Simulation summary

crystal	system	functional	remark	result
amorphous SiO₂ with 1.4 × 10¹⁴ free OH groups/cm²	etch step (*O)3Si(OH) + HCl(g) → (*O)3SiCl + H2O(g) (HCl replacing OH), at the Si that starts bonded to O at 1.62, O at 1.64, O at 1.64 and O at 1.66 Å, whose 1.62 Å bond breaks, 1.45 nm² cell	RPBE//r²SCAN+rVV10	not checked against measurements; one patch of a glass that a learned potential made; one site of one small amorphous model; the surface is metastable, as it has a lower form	adsorption energy before reaction (negative if bound) -0.07 eV
2×1-reconstructed Si(001), otherwise H-terminated	reaction AsH3(g) → AsH2* + H* (dissociative adsorption; AsH2 goes to the Si atom and H to the Ge atom) at the two atoms of one dimer (bare Si and bare Ge), 2.36 nm² cell	ωB97M-V//r²SCAN+rVV10	not checked against measurements	adsorption energy before reaction (negative if bound) -0.94 eV; reaction energy (from the separated reactants to the product) -2.36 eV
otherwise hydrogen-terminated Si(001) 2x1 surface with rebonded SB-type steps	reaction GeCl2(g) → GeCl2* (addition to dangling bonds; the Ge atom bridges the two sites) at the two atoms of the upper terrace's last dimer (bare Si and bare Si), 4.73 nm² cell	r²SCAN+rVV10	not checked against measurements; one of the step's bonds has already formed	adsorption energy before reaction (negative if bound) -1.39 eV
NH₂/NH-terminated β-Si₃N₄(0001) (6.0 NH₂ nm⁻², 6.0 NH nm⁻²)	reaction N-BCl2* + N2H4 → N-BCl(NHNH2)* + HCl (co-reactant's ligand exchange; following N-H* + BCl3 → N-BCl2* + HCl; the grafted B is bonded to one NH of the surface), 1.50 nm² cell	r²SCAN+rVV10	not checked against measurements	adsorption energy before reaction (negative if bound) -1.17 eV; reaction energy (from the separated reactants to the separated products) -0.30 eV; reaction energy (from the separated reactants to the adsorbed products, before desorption) -0.71 eV; desorption energy of the gaseous product 0.41 eV